formula, space group, system, method, remark, result
2H-GaAs, -, "Mo_{Ga} center, 1/18 substitution", PBEsol, -, M_tot per cell 1 μB; largest atomic spin magnetic moment 0.631 μB
TiPd3, I4/mmm, "neutral Ti vacancy, 32-atom cell, Pd-rich", MACE-MPA-0 (machine-learned potential), -, E_f 0.96 eV
tetragonal Ba2IrAgN, #123, "C_{N} center, 1/6 substitution", LDA, -, N(E) within ~0.4 eV of E_F 0.406 states/eV per atom
monoclinic Tl3AsSe2S, #8, -, r²SCAN, -, mass density 7.089 g cm⁻³; ⟨d_NN⟩ 2.647 angstrom; cell parameter a 7.540 angstrom; unit cell dimension b 9.904 angstrom; cell length c 6.245 angstrom; conventional unit cell angle β 118.1 degrees
CsCl-type OsAl, -, "(1 1 0) face, film thickness 10.6 Å", EV93, -, N(E) within ~0.2 eV of E_F 0.882 states/eV per atom
tetragonal ordered Sr0.5Ca0.5TiO3, #121, "(1 0 0) face, film thickness 8.1 Å", HSE06, -, ionization potential 7.12 eV
PtCoNi2B4, Pm, -, MACE-MPA-0 (machine-learned potential), -, V/N 8.7 Å^3/atom
Y2MnGa3, P63/mmc, -, PBEsol, -, elastic stiffness coefficient c13 46.07 GPa; elastic stiffness coefficient c33 179.5 GPa; elastic stiffness coefficient c44 55.41 GPa; largest atomic spin magnetic moment 2.815 μB; ν (Hill average) 0.219
monoclinic ZrF4, #14, "(0 0 1) face, film thickness 7.7 Å", sX-LDA, -, calculated minimum direct energy gap 7.292 eV
Sr2CaP2O8, R-3m, -, LDA, -, electron effective mass m* 0.54 m_e
Sn3Si2, Cm, "Ge substituting for Si (next to 1 Si and 3 Sn), 1 in 12", PET-OMat-S (machine-learned potential), -, substitutional energy -0.19 eV
orthorhombic La2TiIr3Si4, #21, "As_{Si} center (site 2 of 3), 1/12 substitution", r2SCAN+SOC, doubtful: it includes the strain energy of another functional's geometry, substitutional energy 0.42 eV
monoclinic ordered Cd0.5Zn0.5S0.875Te0.125, #6, "V_{Cd}^0 center (site 4 of 4), 32-site supercell", BEEF-vdW, "doubtful: the moment doesn't fit the electron count, so bands are partly filled on this k-mesh", M_tot per cell 1.323 μB; largest atomic spin magnetic moment 0.154 μB
monoclinic Sr2Ta2O7, #12, -, HSE12s+SOC, -, electron effective mass m* 0.56 m_e
CuCoCl3Br, P1, -, MACE-MPA-0 (machine-learned potential), -, incompressibility 6 GPa
orthorhombic Ti2BN, #63, "(1 0 0) face, film thickness 6.2 Å", r²SCAN, -, electron work function 3.73 eV
Mg4Zr2AgAu3Ga4, Pm, -, PBEsol, -, R at 589 nm 49.19 %; index of refraction at 589 nm 3.375; extinction coefficient k at 589 nm 2.726; index of refraction at 193 nm 0.867; extinction coefficient k at 193 nm 1.964
rhombohedral SrMnF6, #166, "(11-20) face, film thickness 7.1 Å", PET-OMat-S (machine-learned potential), -, γ_surf 0.14 J/m²
Cu2Sb2S5, -, "Cd_{Sb} center in a sheet, 1/8 substitution", HISS+SOC, doubtful, electron work function 6.58 eV
orthorhombic Sr2Ag, #62, -, PBEsol, -, V/N 36.2 Å^3/atom
orthorhombic ordered Ta0.75Nb0.25Au2, #71, -, PBEsol, -, V/N 16.8 Å^3/atom
tetragonal Ti2PdNi2, #127, "(1 0 0) face, film thickness 13.5 Å", AM05, -, electron work function 3.44 eV
β-B3Si, -, -, N12, doubtful: it includes the strain energy of another functional's geometry, enthalpy of formation -0.03 eV/atom
tetragonal MnCoS2, #115, "2D sheet, 1-layer-thick film", TM, doubtful: it includes the strain energy of another functional's geometry, enthalpy of formation -0.47 eV/atom